First-principles data

[r²SCAN+rVV10] B2 PbSe(310) slab (remark: perhaps lowered by a distortion): surface energy γ = 0.32 J m⁻²
[r2SCAN meta-GGA] Mn2Pd4InSb (R-3m), (11-20) surface: workfunction = 4.42 eV